Cl-for-O substitution in the W(110)/a-HfO2/W(110) stack (excess O: 6.2 nm⁻²), 1.6 Å from the terminating plane of the electrode at interface 1, local bonding 1 Hf + 2 W, density per area 8.8×10¹³ cm⁻² | r2SCAN (remark: one site in one model) | ΔN_Bader of the electrode due to the defect (positive for electrons gained): 0.60 | shortest bond length of the Cl atom, to W: 2.36 Å | net atomic charge of Cl from Bader analysis: -0.71 e
2H-WSe2 (P63/mmc) with Ta on 4.17% of the W sites (6.7×10²⁰ cm⁻³), bulk layered crystal, periodic array of neutral dopants, at the undoped r2SCAN+rVV10 lattice | r2SCAN on r2SCAN+rVV10 geometries (remark: not checked against measurements) | spin-orbit correction to the Fermi level's depth below the valence band maximum of the undoped host with rigid bands at the same hole density: -0.056 eV
the reaction MoH(EtCp)* → Mo(EtCp)* + H* on Mo(110) | harmonic transition-state theory on optB88-vdW//rev-vdW-DF2 (remark: the same calculation in rev-vdW-DF2 missed its lab check on barriers) | base-10 logarithm of the forward reaction rate constant in s⁻¹ at 200 °C: 9.2 | base-10 logarithm of the forward reaction rate constant in s⁻¹ at 300 °C: 10.1 | base-10 logarithm of the forward reaction rate constant in s⁻¹ at 400 °C: 10.7 | log10 k_b (s⁻¹ per site, unit coverages) at 300 °C: 10.5
wurtzite AlN doped with 8.33% Gd on the cation sites, (0001) film, +2% biaxial strain, one Al44Gd4N48 SQS | PBEsol (remark: not checked against measurements) | √(C_33^D/ρ): 8.96 km s⁻¹
47° (-1 0 1)/(0 0 -1) asymmetric grain boundary in MnP-type NiSi | LAK + Landauer transport (remark: the same calculation in r2SCAN missed its lab check on pure metals' clean boundaries; may depend on the cell's size; may not be converged) | specific resistance: 2.41 fΩ m² | electron reflection coefficient R (mean), (-1 0 1) side incidence: 61.6 % | electron reflection coefficient R (mean), (0 0 -1) side incidence: 53.7 % | area-normalised Landauer conductance, G/A: 0.2395 ×10¹⁵ S/m²
wurtzite GaN with 16.7% Zn and 16.7% Si on the cation sublattice, (0001) film, ε_xx = ε_yy = 0%, single SQS cell (Ga32Zn8Si8N48), single ferroelectric domain | r2SCAN+rVV10 (remark: not checked against measurements) | elastic stiffness coefficient c11 (Voigt notation): 357 GPa | elastic stiffness coefficient c12 (Voigt notation): 135 GPa | elastic stiffness coefficient c13 (Voigt notation): 101 GPa | elastic stiffness coefficient c33 (Voigt notation): 395 GPa | elastic stiffness coefficient c44 (Voigt notation): 95 GPa
TiSi2 in Cmcm, 0.2 at.% excess Si | r2SCAN + dilute-defect thermodynamics (remark: this method missed its lab check on diffusion in compounds) | Q_eff (Si vacancy, ∥ c, 300 °C), formation plus migration: 1.63 eV | effective diffusion activation energy, interstitial Si, c direction, 300 °C, including formation and migration contributions: 4.83 eV
thermal ALD of TaSi2 on its own Si-terminated (10-12) face with Ta(N(CH3)2)5 in the first half-cycle and SiH3N(CH3)2 in the second, doses: 10 Pa for 2 s then 100 Pa for 10 s, with 5 s purges | a mean-field microkinetic model on rev-vdW-DF2 (worse than guessing on published processes) (remark: this model missed its lab check; the model has no sink for the precursor's carbon, so any that stays limits growth; saturation is unsure, as dense layers rebuild the surface; no growth of TaSi2, with solid Si3N4 favoured; that may be false, as this functional puts deposition too far uphill) | net growth per cycle (GPC) of Si at 100 °C: 0.00 atoms/nm² | net growth per cycle (GPC) of Ta at 100 °C: 0.00 atoms/nm²